With TM, we obtain for Sc2HfO5 (scandium hafnium oxide) [No. 63] (remark: doubtful: it includes the strain energy of another functional's geometry) a formation energy of -3.61 eV/atom.
With rVV10, we obtain for Nb5SeO [No. 65] a formation energy of -0.68 eV/atom.
Calculations on PrMn2Ge2 (praseodymium manganese germanide) [No. 139] with mBEEF (remark: doubtful: it includes the strain energy of another functional's geometry) yield a formation energy of -0.41 eV/atom.
With r²SCAN, we obtain for NbHfS2Te2 [No. 10] (remark: doubtful: it includes the strain energy of another functional's geometry) a formation energy of -1.10 eV/atom.
With LDA, we obtain for BeZnSiGeAs4 [C2] (remark: doubtful: it includes the strain energy of another functional's geometry) a formation energy of -0.16 eV/atom.
With PBEsol, we obtain for Sc6SiTe5 [No. 12] a formation energy of -1.16 eV/atom.
Calculations on intermetallic Mg8In3 [No. 12] with HSE06 (remark: doubtful: it includes the strain energy of another functional's geometry) yield a formation energy of -0.09 eV/atom.
Calculations on intermetallic Co2Pt5Ni3 [No. 12] with PBEsol yield a formation energy of -0.08 eV/atom.